Simulation summary

Compound	Symmetry	Functional	Result
Pd5CuAs	P4/mmm	r2SCAN meta-GGA	PDOS(EF) of palladium 4d orbitals per eV per atom of Pd 0.29; PDOS(EF) of copper 3d orbitals per eV per atom of Cu 0.33; PDOS(EF) of arsenic 4s orbitals per eV per atom of As 0.079; PDOS(EF) of arsenic 4p orbitals per eV per atom of As 0.41
V6IrGe	Pm-3	r2SCAN meta-GGA	PDOS(EF) of vanadium 3d orbitals per eV per atom of V 1.06; PDOS(EF) of iridium 5d orbitals per eV per atom of Ir 0.35; PDOS(EF) of germanium 4s orbitals per eV per atom of Ge 0.032; PDOS(EF) of germanium 4p orbitals per eV per atom of Ge 0.16